First-principles data

r2SCAN+rVV10 gives a heterobilayer of PtSSe atop SnS₂ obtained from AbC CbA stacking by shifting the upper layer 5/6 of the cell's long diagonal, S-Pt-Se from the bottom (heterostructure strained to a common lattice, labels start at the bottom plane, capital letters mark anions, AbC AcB stacking sits at 1/3) (remark: not checked against measurements) a ΔE vs. AbC AcB stacking of 52.77 meV per unit cell, an interlayer gap Δz between the interfacial atomic planes of 3.410 angstrom and an electrostatic potential difference (vacuum above minus vacuum below) of 638.1 mV.
optB86b-vdW gives the AbC CbA-stacked SnSSe/SnSe₂ heterobilayer with SnSSe on top, ordered Se-Sn-S from the bottom (site letters run upward, cations lowercase and anions uppercase, layers constrained to equal in-plane lattice constants) (remark: not checked against measurements; sensitive to the choice of valence shells) a ΔE vs. AbC AcB stacking of 102.42 meV per unit cell and an interlayer gap Δz between the interfacial atomic planes of 3.799 angstrom.